Simulation summary

At the r2SCAN level, V2S3 (space group P21/c) shows a mean V Bader volume of 9.4 Å3 and a mean S Bader volume of 22.4 Å3.
At the r2SCAN level, Co2NiGa8 (space group Cmmm, #65) shows a mean Co Bader volume of 13.3 Å3, a mean Ni Bader volume of 12.6 Å3 and a mean Ga Bader volume of 16.6 Å3.